BPSG (Si28B6P4O75 model, Si:B:P = 14:3:2), reaction P-O + NH3 → P-NH2 + H-O of one molecule with one P-O bond, at one 1.56 Å bond picked for a low transition state, with the attacked P bonded to 4 O, and the leaving O to 1 B and 1 P at an angle of 110° to the bond, in the product by r2SCAN+rVV10 (remark: the glass is a bond-switching model; other bonds change too) → distance from the attacked P to the leaving O 2.68 Å, distance from the attacked P to the molecule's N 1.61 Å, distance from the molecule's N to the transferred H 3.23 Å, distance from the leaving O to the transferred H 0.96 Å